DFT results

SevenNet-0 (machine-learned potential) predicts that orthorhombic KLaHf2O6 (potassium lanthanum hafnium oxide) (No. 25) has an energy of formation of -3.33 eV per atom. AM05 predicts that rhombohedral Ti3HfCN3 (No. 160) (remark: doubtful: it includes the strain energy of another functional's geometry) has an energy of formation of -1.60 eV per atom. DFT (PBE) gives tetragonal Sn2ZrTiO6 (tin zirconium titanium oxide) (No. 123) an energy of formation of -2.26 eV per atom. PBE+D3(BJ) predicts that cubic TaS2 (tantalum sulfide) (No. 205) has an energy of formation of -0.75 eV per atom. In experiments on TaS2 (phase not stated), the formation enthalpy is -354 kJ/mol (298.15 K). DFT (PBE) gives LiInPb2O6 (Pmm2) (remark: doubtful: it includes the strain energy of another functional's geometry) an energy of formation of -0.95 eV per atom. PBE+D3 gives PbSi4C5 (P3m1) (remark: doubtful: it includes the strain energy of another functional's geometry) an energy of formation of 0.26 eV per atom. DFT (PBEsol) predicts that Sr2FeNbO6 (P4/mmm) (remark: doubtful) has an energy of formation of -2.64 eV per atom. WC gives trigonal Sr3O2S (No. 164) an energy of formation of -2.52 eV per atom. DFT (PBE) gives monoclinic GeHf2N4 (No. 6) (remark: doubtful: it includes the strain energy of another functional's geometry) an energy of formation of -1.07 eV per atom. PW91 predicts that orthorhombic Hf2Mo2CN (No. 65) (remark: doubtful: it includes the strain energy of another functional's geometry) has an energy of formation of -0.67 eV per atom. rSCAN predicts that rhombohedral Y2ScAlO6 (yttrium scandium aluminum oxide) (No. 148) has an energy of formation of -3.75 eV per atom. r2SCAN meta-GGA predicts that Cu2SbBr (R-3m) has an energy of formation of -0.06 eV per atom.